Task: estimate the rev-vdW-DF2 result for tBuOH adsorbed on Ir(111), with a quarter layer of O in fcc hollows (2×2) (adsorbed without dissociation, 0.98/nm²).
Answer: length of the shortest adsorbate-to-surface O-Ir bond 2.25 Å